formula	symmetry	case	method	result
iron chloride (FeCl3)	-	two-dimensional crystal	DFT-PBE	conduction band minimum below the vacuum level 6.6 eV
Ga2In2P3Sb	#8	-	PET-OMat-S (machine-learned potential)	Hill shear modulus 30.63 GPa; aggregate Young's modulus Y (VRH) 77.76 GPa